According to r2SCAN+rVV10 shifted to the HSE06 gap, HgZnSeS in R3m has a n$_{∞}$ of 2.68, an electronic dielectric constant of 7.17, a n(589 nm) of 2.82, a birefringence Δn at long wavelengths of 0.075, an optical anisotropy Δn (589 nm) of 0.155 and a threshold energy for direct absorption of 1 per micrometer of 1.27 eV.

At the r2SCAN+rVV10 level, Pt2SnBi2 in P21/m shows an unscreened plasma frequency of 4.18 eV, an rms Fermi velocity ⟨v_F²⟩^(1/2) of 6.70 ×10⁵ m/s, a ρ$_{0λ}$ product of 19.7 ×10⁻¹⁶ Ω m², a minimum plasma energy ħω_p of 3.20 eV, a plasma frequency along the direction where it is highest of 5.28 eV and a best-axis ρλ of 12.5 ×10⁻¹⁶ Ω m².

According to r2SCAN, tetragonal LaAu$_{8}$Ga$_{4}$ in I4/mmm, #139 has a L* value of 87, a redness (a*) of 1, a colour coordinate b* of 8 and a C* value in CIELAB color space of 8.

According to r2SCAN, monoclinic Ti$_{3}$CoTe in P2$_{1}$/m, #11 has a formation enthalpy of -0.39 eV/atom.

At the r2SCAN level, orthorhombic LaPdAu$_{2}$Zn$_{2}$ in Cmmm, #65 shows a 5d orbital population per La atom (occupied states) of 2.3, an occupied La 5d band center relative to the Fermi level of -2.79 eV, a 4f orbital population per La atom (occupied states) of 0.2, an occupied La 4f band center relative to the Fermi level of -2.50 eV, a 4d orbital population per Pd atom (occupied states) of 9.5 and an occupied Pd 4d band center relative to the Fermi level of -2.82 eV.

According to r2SCAN, orthorhombic HfZn$_{5}$ in Cmmm, #65 has an interband part of Im ε(ω) at a photon energy of 0.5 eV of 39, an interband part of Im ε(ω) at a photon energy of 0.75 eV of 32, an interband part of Im ε(ω) at a photon energy of 1 eV of 30, an interband part of Im ε(ω) at a photon energy of 1.25 eV of 27, an interband part of Im ε(ω) at a photon energy of 1.5 eV of 25 and an interband part of Im ε(ω) at a photon energy of 2 eV of 20.

According to r2SCAN, Fe2RhGa in F-43m has a position of the reflectivity dip of 460 nm and a dip reflectivity R$_{dip}$ of 44 %.

According to r2SCAN, orthorhombic Hf$_{2}$Mn$_{2}$In in Cmmm, #65 has a Mn NQCC (absolute value) of 36.6 MHz, a highest-frequency Mn NQR line of 9.89 MHz, a V$_{zz}$ at the In nucleus of 13.7 ×10²¹ V/m², an EFG asymmetry parameter η at the In site of 0.63, an In NQCC (absolute value) of 256 MHz and a highest-frequency In NQR line of 41.2 MHz.